Simulation summary

Within DD-r2SCANH with spin-orbit coupling, TlAsF6 (R-3m, #166) is found to have a calculated energy band gap of 8.4 eV.